First-principles data

formula	space group	case	method	result
Sb$_2$Te$_3$Zn$_4$	P$\bar{4}$m2	H$_\text{i}$	r2SCAN+rVV10, against HSE06's band edges	donor ionization energy 1.30 eV; E$_A$ − E$_V$ 0.22 eV; energy separation between the deepest defect level and the nearest band edge 0.22 eV; H⁺ interstitial formation energy at the valence band edge 1.30 eV
Ti3As3Te	I-43m	-	DFT (PBEsol)	volume per atom 19 Å³/atom
Al$_2$La$_2$MgO$_7$	P$\bar{4}$2$_1$m	-	r2SCAN meta-GGA	D$_{calc}$ 4.67 g/cm³; energy above the lowest-energy combination of other phases 90 meV per atom; cohesive energy E$_c$ 6.47 eV per atom
GeHfO$_5$Rb$_2$	Cmcm	-	r2SCAN meta-GGA	total magnetic moment per atom 0.0 μB per atom
TiZnGa2	P42/mmc	interstitial H	r2SCAN meta-GGA	H binding energy (one added atom) -1.04 eV; effective volume of one added hydrogen atom 3.4 Å³; net cell magnetic moment change ΔM for one added H atom 0.00 Bohr magnetons
AlTe	P6$_3$/mmc	-	HSE06+D3	total magnetic moment per atom 0.0 μB per atom
BCl$_2$Ti$_2$	R$\bar{3}$m	-	r2SCAN+rVV10	total magnetic moment per atom 0.0 μB per atom
CoGe$_2$Rh	P2$_1$/c	-	r2SCAN meta-GGA	total magnetic moment per atom 0.0 μB per atom